Pd13Rh2 (001) surface in P-1, 7.6 Å thick | r2SCAN | electron work function 4.68 eV
AlBN2 (010) surface in Pc, 11.3 Å thick | SevenNet-0 (machine-learned potential) | surface formation energy 1.83 J/m^2
Pd2P in Fm-3m | rev-vdW-DF2 | calculated E_gap 0.00 eV
AlZn2Cu (100) surface in Pmmn, 4.3 Å thick | r2SCAN | calculated E_gap 0.00 eV
Sc8Se in P-62m, neutral v_Sc center (13-fold site), periodic cell with 27 atoms | HSE06 | DOS within ~0.4 eV of E_F 0.719 states/eV per atom
AgAu4 in I4/mmm, Li_Ag center, 1/5 substitution | r2SCAN | DOS within ~0.4 eV of E_F 0.242 states/eV per atom
ScNa2O6I in R-3, Br_I center, 1/4 substitution | MACE-MPA-0 (machine-learned potential) | substitution energy 4.47 eV
YScO3 in R-3, (10-11) surface, 13.6 Å film | r2SCAN | calculated minimum vertical band gap 3.765 eV
WRuO5 in Pmma | r2SCAN+rVV10 | DOS within ~0.4 eV of E_F 0.186 states/eV per atom
Ag7Al3 in Pmm2, (110) surface, 7.1 Å film | PBEsol | surface formation energy 0.90 J/m^2
WIr2Al in P4/mmm | HSE06 | elastic modulus C33 493.7 GPa | elastic modulus C44 212.8 GPa | Poisson's ratio (Voigt–Reuss–Hill average) 0.244 | isotropic aggregate V_P 5.688 km/s | polycrystalline shear wave velocity 3.310 km/s | θ_D from the mean sound velocity 453.8 K
Y2SiS (110) surface in I41/amd, 9.9 Å thick | SevenNet-0 (machine-learned potential) | surface formation energy 1.27 J/m^2
TlNi3Y2Ge4 in P-4m2 | HSE12 | DOS within ~0.4 eV of E_F 0.270 states/eV per atom
TiSi2-type Al2Ru (001) surface, 4.4 Å thick | LDA (remark: doubtful: it includes the strain energy of another functional's geometry) | surface formation energy 2.27 J/m^2
Mn3Si4 (001) surface in I4/mmm, 9.2 Å thick | PBEsol+DMFT | long-time d-shell moment in the paramagnet (maximum over sites) 0.381 μB | highest instantaneous on-site magnetic moment of the d electrons 1.839 μB | effective mass enhancement 1.390
UCaBa2O6 (010) surface in P21/c, 6.1 Å thick | HSEsol | electron affinity (EA) 1.98 eV
ZrLiSe2 (11-20) surface in P-3m1, 11.0 Å thick | LDA (remark: doubtful: it includes the strain energy of another functional's geometry) | surface formation energy 0.89 J/m^2
Ti2HfN (100) surface in Cmmm, 6.8 Å thick | HSE06 | electron work function 4.27 eV
Cu3AgPd2, thin (101)-oriented layer, ~8 Å thick ({310} of the parent cubic lattice), outermost Cu replaced by Au | r2SCAN | DOS within ~0.2 eV of E_F 0.309 states/eV per atom
NiSn2F6 (10-10) surface in P-3, 10.1 Å thick | HSE06 | surface formation energy 0.19 J/m^2
monoclinic BiBa2SbO6 (010) surface, 6.0 Å thick | HSE06 | electron affinity (EA) 2.36 eV
Zn4CdMgO6 in P3 | r2SCAN | calculated largest eigenvalue gap in the neighborhood of the Fermi level 1.376 eV | calculated E_LUMO − E_HOMO 1.376 eV
Ga4W in Im-3m, neutral Ga_i center, 25-atom host supercell, W-rich regime | HSE06 (remark: doubtful: it includes the strain energy of another functional's geometry) | E_form 1.05 eV
Ni2PdPt3Fe6 in P4/mmm, Co_Fe center (site 1 of 3), doped with 8.33% cobalt | PBEsol | DOS within ~0.4 eV of E_F 0.818 states/eV per atom | spin polarization ratio near the Fermi energy -46.34 % | net magnetic moment of the simulation cell (spin only) 37.66 μB | maximum local spin moment 2.887 μB